DFT results

galena (lead(II) sulfide), C interstitial by r2SCAN+rVV10 -> distance from the C atom to its nearest neighbour, S (charge +4) 1.73 Å, distance from the C atom to its nearest neighbour, S (charge -1) 1.70 Å